Computed values

PBEsol ΔSCF on r2SCAN+rVV10 geometries predicts that a Cl atom (bonded to Ge; 2.1 Å above the adsorbate-free surface's top heavy atom; one of 2 alike) of intact adsorbed GeCl4 on Ir(111)-(2×2)-O (θ = 1/4, fcc sites) (coverage 0.98 × 10¹⁴ cm⁻²) (remark: its lab check passed, but had no case like this; at best metastable, as a reacted form is lower) has a Cl 2p3/2 core-level binding energy relative to E_F (calibrated against one experimental peak) of 198.25 eV.
a mean-field microkinetic model on optB88-vdW//rev-vdW-DF2 (worse than guessing on published processes) predicts that Cu growth on Cu(111) by thermal ALD from Cu(P(CH3)3)(acetylacetonate) and then CH3CH(CH3)OH (doses: 10 Pa for 2 s then 100 Pa for 10 s, with 5 s purges, acac: acetylacetonate) (remark: this model missed its lab check; the model has no sink for the precursor's carbon, so any that stays limits growth; unlimited, CVD-like growth from an endless supply of gas) has a net growth per cycle (GPC) of Cu at 100 °C of 58000 atoms/nm².
HSE06 on r2SCAN geometries gives a Ga atom (bonded to 4 O; 1.83 Å from the defect) at an O vacancy with one H 4.4 Å away (charge +1; as H on metal; the missing O was bonded to 2 Ga and 1 Zn; the metals nearest to the vacant site are Ga at 1.8 Å, Ga at 2.0 Å, Zn at 2.7 Å, Zn at 2.9 Å and Zn at 3.2 Å) in InGaZnO4 (amorphous, quench rate = 3 K/ps) (remark: such values missed their lab check; a learned potential made the glass) a C_Q(⁷¹Ga) of 27.6 MHz.
HSE06 on r2SCAN geometries predicts that a Zn atom (bonded to 4 O; 3.62 Å from the defect) at an O vacancy (charge +2; the missing O was bonded to 4 Zn; nearest metals Zn at 1.7 Å, Zn at 2.4 Å, Zn at 2.7 Å, Zn at 2.9 Å and In at 3.1 Å) in amorphous In-Zn oxide (In:Zn = 1:5) (remark: such values missed their lab check; a learned potential made the glass; includes a lasting rearrangement of the glass) has a ⁶⁷Zn quadrupole coupling constant (C_Q) of 23.2 MHz.
r2SCAN meta-GGA gives an O atom (bonded to 4 Zn; 3.81 Å from the defect) at interstitial H (charge -1; as a hydroxyl; nearest metals Zn at 2.3 Å, Zn at 2.5 Å, Zn at 2.8 Å, Zn at 3.0 Å and Zn at 3.4 Å) in amorphous Ga-Zn-O with Ga:Zn = 1:5 (remark: such values missed their lab check; a learned potential made the glass; metals trap two of the electrons, and in HSE06 such forms are almost never as stable as charge +1; includes a lasting rearrangement of the glass) a C_Q (e²qQ/h) of ¹⁷O of 5.18 MHz and an electric field gradient asymmetry parameter of 0.22.
RPBE//r2SCAN+rVV10 gives the reaction Zn* + TMEDA(g) → Zn(TMEDA)* (TMEDA = tetramethylethylenediamine) at the added Zn atom (originally bonded to 5 F) on ZnF2(110) with a single ZnF2 unit added (cell area 1.65 nm²) (remark: not checked against measurements) a reaction energy of the ligand's uptake of -1.71 eV.
r2SCAN on HSE06 geometries gives a Mn atom occupying a Ga lattice site adjacent to a Li atom occupying a Ga lattice site (MnGa–LiGa) in wurtzite GaN (space group #186) (charge -2, spin 2, about Cs symmetry, nucleus: Ga with 4 N at 1.93 to 1.96 Å, 3.23 Å from the atom with the most spin, mean of 2 alike) a ⁶⁹Ga quadrupole coupling constant of -6.86 MHz and a site spin magnetisation (Voronoi-cell integration) of 0.009 electrons.
r2SCAN+rVV10//rev-vdW-DF2 predicts that the Cp loss from adsorbed molybdenocene dihydride, MoH2Cp2* → MoH2(Cp)* + (Cp)*, on O-precovered Mo(110) (11.4 O per nm²) (A = 1.75 nm²) (remark: the same calculation in rev-vdW-DF2 missed its lab check on clean surfaces' barriers; the layer has a lower arrangement that the search missed; the barrier may be far too high, as the path may not begin at the reactant's lowest pose; the saddle has no imaginary mode on a rigid slab; the layer rearranges into a higher form than its reference, and a lower one may exist) has a transition-state energy relative to the gas-phase reactant of -1.86 eV.
TASK predicts that interstitial O near the interface of Al2O3 on GaN(0001) (0.1 Å into the amorphous Al2O3 from interface 2, the N face, (000-1), of GaN against Al2O3, bonded to 3 Al at charge 0, bonded to 3 Al at charge -2) (remark: one site in one model; shallow levels aren't counted; includes a wider rearrangement of the stack; the defect moves or rebonds away from this site; its depth differs with its charge) has a stable defect charge at E_F − E_V = 0, with E_V that of GaN of 0.00 e and a stable charge state at the CBM of GaN of -2 e.
r2SCAN+rVV10 gives the reaction Si-O + HF → Si-F + H-O of one molecule with one Si-O bond in amorphous-phase Na2Si2O5 (one bond chosen as representative, 1.67 Å long, coordination 4 O at the attacked Si and 2 Si at the leaving O, angle at that O 128°) (remark: barely checked against measurements; a learned potential made the glass; other bonds change too; probably about 0.2 eV too low, to judge by coupled cluster on molecules; the search is unsure in glasses with a metal; the highest of 2 saddles; includes the molecule's move from another atom, where it may react more easily) a reaction barrier measured from the molecule's most stable state beside the bond of 1.63 eV.
HSE06 hybrid DFT predicts that a Li atom occupying a Mg lattice site adjacent to a Li atom occupying a Mg lattice site (LiMg–LiMg) in rock-salt MgO (charge -1, spin 1/2, about C2v symmetry, nucleus: O with 4 Mg at 2.09 to 2.13 Å and 2 Li at 2.33 to 2.34 Å, with the most spin) (remark: HSE06, which gave the structure, may spread the hole too far) has a ¹⁷O isotropic hyperfine coupling constant of -38.5 MHz, an electron–nuclear dipolar coupling constant T for ¹⁷O (A∥ = A_iso + 2T) of -109 MHz, a ¹⁷O NQCC of -14.3 MHz, an asymmetry parameter η of 0.05, a site spin magnetisation (Voronoi-cell integration) of 0.723 electrons and a net s-electron spin within the atom's projector augmented-wave sphere of 0.010 electrons.
r2SCAN+rVV10//rev-vdW-DF2 predicts that RuCl4 adsorbed on Ru/Si-terminated CsCl-type RuSi(110) precovered with 6.2 Cl per nm² (A = 0.97 nm²) (remark: the same calculation in rev-vdW-DF2 missed its lab check on clean surfaces; the surface itself rearranges; the layer rearranges into a higher form than its reference, and a lower one may exist; an adsorbed state may be short-lived; the search may have missed a lower arrangement of the layer; may be bound too weakly, as this method favours another spin) has an E_ads (negative if bound) of -2.21 eV and a shift in adsorption energy vs. the clean surface (positive if weaker) of 2.39 eV.
DFT (PBEsol) gives Hf0.75Zr0.25O2 in the tetragonal P42/nmc structure with Y replacing 12.5% of the cations, charge-balanced by vacancies on 3.12% of the O sites (zero pressure, one Hf21Zr7Y4O62 SQS) a pseudocubic short-axis length of 5.093 angstrom, a middle pseudocubic lattice parameter of 5.095 angstrom and a longest cell edge in the pseudocubic setting of 5.122 angstrom.
HSE06 ΔSCF on r2SCAN+rVV10 geometries gives an I atom (in H2ISi; bonded to Si) of reacted SiH2I2 (split into FH2ISi (with F from the slab, with no bond to the surface) and I (on Si)) on Si(100)-(2×1), with one F on each dimer atom (coverage 0.85 per nm²) (remark: its lab check passed, but had no case like this; other products may be lower) an I 3d5/2 core ionization energy (relative to the vacuum level of the surface with no adsorbate, calibrated using one experimental peak) of 626.04 eV.
r2SCAN molecular dynamics predicts that the recoil ejection of WH from the surface of initially bare W(110), then modified (added H: 21.2 per nm²) (kick along the outward normal to the group WH as a whole with ligands that it shared with its neighbours, which has 10 W-W, 3 W-H and 1 H-W bonds to the surface and whose W lies 1.21 Å below the highest atom, 0.85 nm² cell at 0 K, one trajectory after a recoil of 10.95 eV, the departing fragment being the kicked atoms with any ligands that hung on them, less any that have broken away) has a decelerating force on the departing fragment at 16.19 fs of 3.50 eV/Å, a decelerating force on the departing fragment at 33.79 fs of 3.70 eV/Å, a decelerating force on the departing fragment at 51.39 fs of 3.01 eV/Å, a decelerating force on the departing fragment at 73.39 fs of 3.35 eV/Å, a decelerating force on the departing fragment at 97.59 fs of 3.47 eV/Å and a decelerating force on the departing fragment at 134.99 fs of 3.18 eV/Å.
HSE06 hybrid DFT gives the Zn vacancy adjacent to a Sn atom occupying a Zn lattice site (VZn–SnZn) in wurtzite ZnO (space group #186) (lowest-energy configuration for each charge state) (remark: not checked against measurements) a variation in defect formation energy with Fermi level at the top of the valence band, charge state +2, isotropic volume change of -1.5% of 135 meV, a variation in defect formation energy with Fermi level at the top of the valence band, charge state +2, isotropic volume change of +1.5% of -186 meV, a strain-induced shift in formation energy under -2% in-plane biaxial strain on (001), q = +2, E_F = E_VBM of 341 meV, a strain-induced shift in formation energy under +2% in-plane biaxial strain on (001), q = +2, E_F = E_VBM of -569 meV, a change in defect formation energy at -1% strain under uniaxial stress along [100] for charge state +2, most favorable orientation, Fermi level at the VBM of 88 meV and a change in defect formation energy at +1% strain under uniaxial stress along [100] for charge state +2, most favorable orientation, Fermi level at the VBM of -39 meV.
LC-ωPBE-D3(BJ)/SMD//B3LYP-D4 predicts that the aqueous-phase reaction of Si(OH)3-OH with water that breaks the Si–O bond (1 further explicit water, in pure water, associative path) (remark: this method missed its lab check) has a ΔG‡ at 25 °C (maximum rise in G from the reactants or any prior minimum) of 105.1 kJ/mol and a log10 k (Eyring, per bond, k in s⁻¹, 25 °C, pure water) of -5.6.
RPBE//r2SCAN+rVV10 predicts that the clean Nb(110) surface after uptake of 26.1 H atoms/nm² (cell area 0.92 nm²) (remark: r2SCAN+rVV10 missed its lab check on level shifts) has a WF of 4.20 eV and a work function change relative to the unmodified surface of -0.19 eV.
rev-vdW-DF2 predicts that Mo(NH2)(PF3)5* → Mo(PF3)5* + NH2* on the Mo/N-terminated β-Mo2N(001) surface (remark: further bonds break past the saddle) has a Mo-N bond length in the transition state (breaking bond) of 2.81 angstrom, an abs(ν_imag) at the TS, rigid slab of 221 cm^-1, a net atomic Bader charges summed over the adsorbate in the transition state of -0.99 e and a ΔE_ZPE‡ for the forward reaction of -0.03 eV.
r2SCAN+rVV10 predicts that fluorinated anatase TiO2(101), with 5.2 terminal F and 5.2 bridging F per nm², after adsorbing 3.4 HF per nm² (cell area 1.16 nm²) (remark: a rebuilt layer, which a real surface needn't reach) has a HOMO level of the slab's upper half relative to vacuum of -9.44 eV and a conduction band edge of the slab's upper half on the absolute (vacuum) scale of -6.60 eV.
r2SCAN molecular dynamics gives one impact of a neutral 25 eV F atom on unsupported ML h-BN (normal incidence on a 0 K slab, aimed 0.1 Å off the highest B, the path missing an B at the top by 0.10 Å and an N at the top by 1.38 Å, z measured downward from the host's highest atom, negative above it) (remark: one trajectory, not a mean) a potential energy change at 49.4 fs of 16.51 eV, a potential energy change at 73 fs of 15.78 eV, a potential energy change at 96.9 fs of 18.34 eV, a potential energy change at 138.8 fs of 17.93 eV and a potential energy change at 590.2 fs of 9.18 eV.
LAK on r2SCAN geometries gives an O atom (bonded to 3 Ga; 2.93 Å from the defect) at an O vacancy holding one H (charge +1; as H on metal; the missing O was bonded to 3 Ga; nearest metals Ga at 1.9 Å, Ga at 2.2 Å, Ga at 2.5 Å, Ga at 3.4 Å and Ga at 3.4 Å) in amorphous In-Ga oxide (In:Ga = 1:5) (remark: such values missed their lab check; a learned potential made the glass; includes a lasting rearrangement of the glass) a C_Q (e²qQ/h) of ¹⁷O of 4.07 MHz.
rev-vdW-DF2 gives a 5-atom zinc cluster supported on monolayer HfS2 in the 1T phase (lowest-lying isomer found, unreacted with the support) (remark: the same calculation in r2SCAN+rVV10 missed its lab check) a cluster binding energy per atom vs. separated adatoms on the surface (positive = bound) of 0.34 eV, a single-atom removal energy, referenced to an isolated adatom on the surface of 0.44 eV, an energy per atom above the bulk-metal reference of 0.60 eV, a binding energy per atom relative to free atoms (positive = bound) of 0.50 eV and an E_frag (3 + 2 atoms, fragments adsorbed) of 0.77 eV.
HSE06 hybrid DFT predicts that F in an interstitial position adjacent to a B atom occupying a Si lattice site (F_i–B_Si) in zinc-blende SiGe (space group #216) (an ordered alloy, charge -1, spin 1/2, about C3v symmetry, nucleus: Si with 4 Ge at 2.40 to 2.41 Å, 3.83 Å from the atom with the most spin, mean of 3 alike) (remark: this charge is never the stable one; probably depends on the cell's size) has a site spin magnetisation (Voronoi-cell integration) of 0.007 electrons, a net s-electron spin within the atom's projector augmented-wave sphere of 0.001 electrons, an integrated p spin density inside the atomic PAW sphere of -0.001 electrons and a N_d↑ − N_d↓ in the atom's PAW sphere of 0.001 electrons.